{"compound": "NaThTaO₅", "space_group": "P4/nmm, no. 129", "method": "r2SCANh", "magnetization M [μB/atom]": 0.00}
{"compound": "SrRhAl", "space_group": "P6̄2m, no. 189", "method": "DFT-r2SCAN", "volume [Å³ per atom]": 20.9}